Simulation summary

With r²SCAN+rVV10, we obtain for Cu<sub>2</sub>IBr (P-4m2, #115) a volume of 24 Å³/atom.
Calculations on NiFeO<sub>3</sub> (R-3, #148) with r²SCAN+U yield a mass per unit volume of 5.54 g/cc, an energy relative to competing phases of 98 meV atom⁻¹ and a Fermi-level density of states of 0.23 per eV per atom.
Calculations on PaPtGe (F-43m, #216) with r²SCAN yield a magnetic moment of 0.3 Bohr magnetons per atom.
With r²SCAN, we obtain for Mg2MnNCl3 (P3m1) a formation energy from the elements of -1.5 eV per atom.
With r²SCAN, we obtain for CrAl (Pm-3m, #221) a bulk modulus B<sub>0</sub> of 108 GPa.
Calculations on LiCrO<sub>2</sub> (R3m, #160) with r²SCAN+rVV10 yield a theoretical min. direct gap of 2.42 eV.
With r²SCAN+rVV10, we obtain for Cu<sub>2</sub>BrCl (P4/nmm, #129) a volume of 20 Å³/atom.
With r²SCAN, we obtain for Cu<sub>2</sub>O(OH)F (Cc, #9) a theoretical E<sub>g</sub> of 1.5 eV.
Calculations on BaAlSiH (P-3m1) with r²SCAN yield a mass per unit volume of 3.75 g/cc, an energy relative to competing phases of 15 meV atom⁻¹ and a cohesive energy of 3.69 eV per atom.
With GGA-PBE, we obtain for Ta<sub>3</sub>Os<sub>5</sub>B<sub>2</sub> (P4/mbm, #127) a mass per unit volume of 18.32 g/cc, a cohesive energy of 8.31 eV per atom and a Fermi-level density of states of 0.20 per eV per atom.
With r²SCAN, we obtain for U<sub>11</sub>C<sub>4</sub>S<sub>4</sub> (C2/m, #12) a magnetic moment of 0.0 Bohr magnetons per atom.
Calculations on α-Cs3Sb2Cl9 (P-3m1) with r²SCAN yield a magnetic moment of 0.0 Bohr magnetons per atom.
Calculations on Ba4As3 (I-43d) with r²SCAN+rVV10 yield a maximum local moment m<sub>max</sub> of 0.08 μ_B, a volume magnetization μ<sub>0M</sub> of 0.02 T and a modulus of the electron spin polarization P(E<sub>F</sub>) of 20 %.
With r²SCAN+U, we obtain for CoMnO<sub>2</sub> (Fd-3m, #227) a magnetic moment of 0.0 Bohr magnetons per atom.
With HSE, we obtain for Cs<sub>3</sub>Hg<sub>2</sub>Cl<sub>7</sub> (Amm2, #38) a magnetic moment of 0.0 Bohr magnetons per atom.
With r²SCAN+U, we obtain for CaVO<sub>3</sub> (P2<sub>1</sub>/c, #14) a theoretical min. direct gap of 0.71 eV.